DFT results

* unsupported (010) nanosheet comprising 8 cationic layers of orthorhombic Pca21-ZrO2, P ∥ c, 2 H2O(ads) per face, 27 Å² cell: r2SCAN+rVV10 (remark: not checked against measurements) effective coordination number in cation layer 1 from the surface, averaged over both faces 6.7, effective coordination number in cation layer 2 from the surface, averaged over both faces 6.8, effective coordination number in cation layer 3 from the surface, averaged over both faces 6.8, effective coordination number in cation layer 4 from the surface, averaged over both faces 6.8
* bare RuAl (110) substrate, O atom (bonded to Ru, and to Al and 2 Ru of the surface; one of 4 alike) of intact adsorbed RuO4, adsorbed at an areal density of 1.00/nm²: r2SCAN+rVV10 (remark: partly dissociated, with a bond stretched by over 18%; at best metastable, as a reacted form is lower) length of the O–Ru bond 2.05 angstrom, O–Al(surf) bond length 2.02 angstrom, shortest O–Ru bond length to the surface 2.08 angstrom, largest O(adsorbate)–Ru(surface) bond distance 2.11 angstrom, z − z(top heavy atom of the adsorbate-free surface) 1.4 angstrom